Simulation summary

* K2Pa2Se5 [Cmce]: r2SCAN+rVV10 volume per atom 28 Å3/atom
* BaSnGeO5 [C2/c]: DFT-r2SCAN electron mass 2° off the a-axis 0.39 m_e, electron effective mass perpendicular to that direction 0.35 m_e
* ScVO2Br2 [Pmm2]: r2SCAN+U+rVV10 magnetization M 0.0 μB/atom
* LaZr2Fe9 [R-3m]: DFT-r2SCAN local magnetic moment on La -0.32 μ_B, local magnetic moment on Zr -0.80 μ_B
* ZnGa6Sn [P-1]: DFT-r2SCAN elastic stiffness constant C24 9.8 GPa, elastic stiffness constant C25 -5.3 GPa, elastic stiffness constant C26 -8.2 GPa, elastic stiffness constant C34 -3.4 GPa, elastic stiffness constant C35 2.4 GPa, elastic stiffness constant C36 2.9 GPa
* YHf2Ir2 [I4/mmm]: DFT-r2SCAN 4d-projected electron count per Y site in the occupied bands 1.8, DOS-weighted average of E − E_F over occupied Y 4d states -2.30 eV, 5d-projected electron count per Hf site in the occupied bands 3.0, DOS-weighted average of E − E_F over occupied Hf 5d states -2.47 eV, 5d-projected electron count per Ir site in the occupied bands 7.9, DOS-weighted average of E − E_F over occupied Ir 5d states -3.19 eV
* CaAgAl [Pnma]: DFT-r2SCAN elastic stiffness constant C44 49.8 GPa, elastic stiffness constant C55 21.1 GPa, elastic stiffness constant C66 26.3 GPa
* Pd3In2Sb2 [P2_1/c]: DFT-r2SCAN D(E_F) 0.31 per eV per atom
* NH4TlCl3 [P1]: r2SCAN+rVV10 6s-projected electron count per Tl site in the occupied bands 1.5, Tl 6s-band center vs. VBM (occupied states) -3.79 eV, 6p-projected electron count per Tl site in the occupied bands 0.7, Tl 6p-band center vs. VBM (occupied states) -2.31 eV, 2p-projected electron count per N site in the occupied bands 4.2, N 2p-band center vs. VBM (occupied states) -7.76 eV
* Ba2AgAu4Zn3 [P-4m2]: DFT-r2SCAN avg. Bader charge (Ba) 1.35 e, avg. Bader charge (Ag) -0.14 e, avg. Bader charge (Au) -0.87 e, avg. Bader charge (Zn) 0.30 e
* Hg2SnSe4 [I-4]: r2SCAN + spin-orbit coupling bandgap (r2SCAN, SOC included) 0.48 eV
* BaP6N12H4 [Fmm2]: DFT-r2SCAN Bader volume averaged over Ba sites 25.0 Å³, Bader volume averaged over P sites 3.4 Å³, Bader volume averaged over N sites 16.6 Å³, Bader volume averaged over H sites 3.2 Å³